GGA-PBEsol gives Cs₄Te₅Se in Cm a formation energy per atom of -0.74 eV atom⁻¹.
r²SCAN gives Cs₃F₂Cl in P3̄m1 a formation energy per atom of -2.63 eV atom⁻¹.
r²SCAN predicts that VMnFeGa in F4̄3m (remark: doubtful) has a formation energy per atom of -0.21 eV atom⁻¹.
WC gives Hf3Mn2Ag in P4/mmm (remark: doubtful: it includes the strain energy of another functional's geometry) a formation energy per atom of -0.15 eV atom⁻¹.
GGA-PBEsol gives TiAlN₂ in R3̄m a formation energy per atom of -1.55 eV atom⁻¹.
r²SCAN predicts that Ta₃NbS₈ in R3̄m (remark: doubtful: it includes the strain energy of another functional's geometry) has a formation energy per atom of -1.20 eV atom⁻¹.
GGA-PBEsol gives Pt₂AgCu₄ in R3m a formation energy per atom of -0.04 eV atom⁻¹.
LDA predicts that Cs₂K₂Na₄TeSe₃ in Pm (remark: doubtful: it includes the strain energy of another functional's geometry) has a formation energy per atom of -1.20 eV atom⁻¹.
r²SCAN gives a 2D slab of PbO in P6₃mc (layer number N = 1) (remark: doubtful: it includes the strain energy of another functional's geometry) a formation energy per atom of -1.16 eV atom⁻¹.
r²SCAN+SOC predicts that Ba₂Pt in R3̄m has a formation energy per atom of -0.67 eV atom⁻¹.
vdW-DF-cx gives Hf2ZrTiO2 in C2/m (remark: doubtful: it includes the strain energy of another functional's geometry) a formation energy per atom of -1.89 eV atom⁻¹.
GGA-PBEsol predicts that Fe3Co8Ni2 in C2/m has a formation energy per atom of 0.01 eV atom⁻¹.
optPBE-vdW predicts that Ru₂Pt₂NiAl₅ in P4/mmm (remark: doubtful: it includes the strain energy of another functional's geometry) has a formation energy per atom of -0.80 eV atom⁻¹.
HSE predicts that MoSi₃C₄ in Cm (remark: doubtful: it includes the strain energy of another functional's geometry) has a formation energy per atom of 0.16 eV atom⁻¹.
HSE gives RhPtPd₄ in C2/m (remark: doubtful: it includes the strain energy of another functional's geometry) a formation energy per atom of 0.09 eV atom⁻¹.
SevenNet-0 (machine-learned potential) gives NiHfAs₂ in Pnma a formation energy per atom of -0.66 eV atom⁻¹.
LDA predicts that In₅P₃Sb₂ in C2 (remark: doubtful: it includes the strain energy of another functional's geometry) has a formation energy per atom of -0.14 eV atom⁻¹.
r²SCAN predicts that ScVO₃ in R3̄ has a formation energy per atom of -3.21 eV atom⁻¹.
LDA predicts that Ga₂Al₃AsSb₄ in Cm (remark: doubtful: it includes the strain energy of another functional's geometry) has a formation energy per atom of -0.16 eV atom⁻¹.
SCAN gives Cu₂HgGeTe₂S₂ in Fmm2 (remark: doubtful: it includes the strain energy of another functional's geometry) a formation energy per atom of -0.20 eV atom⁻¹.
SevenNet-0 (machine-learned potential) predicts that NaLiZnSe₂ in C2/m has a formation energy per atom of -0.99 eV atom⁻¹.
PET-MAD-S 1.6 (machine-learned potential) predicts that CaMg3C6 in Pm has a formation energy per atom of -0.06 eV atom⁻¹.
GGA-PBEsol gives MnFe3PtNi3 in P4mm a formation energy per atom of -0.03 eV atom⁻¹.
LAK gives Ba₃Sr₃Sn₂Te₈ in Pm (remark: doubtful: it includes the strain energy of another functional's geometry) a formation energy per atom of -1.46 eV atom⁻¹.